Calculated properties

Within HSE06 (partly with r2SCAN force constants) + T-matrix and Boltzmann transport, $\mathrm{Cu_{C}}$ in 4H-carborundum (#186) (polytype 4H, quasicubic carbon site, charge-neutral with 3 unpaired electrons, averaged over crystal directions) (remark: the same calculation in r2SCAN missed its lab check; leaves out scattering by the defect's spin or reorientation; from a small supercell, whose images affect the defect strongly) is found to have a defect concentration for a 10% reduction in lattice thermal conductivity at 300 K of 1.5e+18 cm⁻³ and a defect concentration for a 50% reduction in lattice thermal conductivity at 300 K of 4.4e+19 cm⁻³.